Simulation summary

Crystal	Space group	Method	Remark	Energy of mixing from TiV2WSi2 and TiV2MoSi2 in the Amm2 structure [meV/atom]
Ti$_2$V$_4$MoWSi$_4$	Cm	r2SCAN+SOC	doubtful: it includes the strain energy of another functional's geometry	0.166